Calculations on a Ga atom (bonded to 4 O; 2.45 Å from the defect) at interstitial H (charge -1; as a hydroxyl; nearest metals Ga at 2.4 Å, Ga at 2.5 Å, Zn at 2.5 Å, Ga at 2.8 Å and In at 2.8 Å) in amorphous InGaZnO4 (cooled at 3 K/ps) with r2SCAN meta-GGA (remark: such values missed their lab check; a learned potential made the glass; the structure isn't a minimum in HSE06; metals trap two of the electrons, and in HSE06 such forms are almost never as stable as charge +1; includes a lasting rearrangement of the glass; the sign means little, as η is near 1) yield a C_Q (e²qQ/h) of ⁷¹Ga of 24.6 MHz and a quadrupolar asymmetry parameter ηQ of 0.93.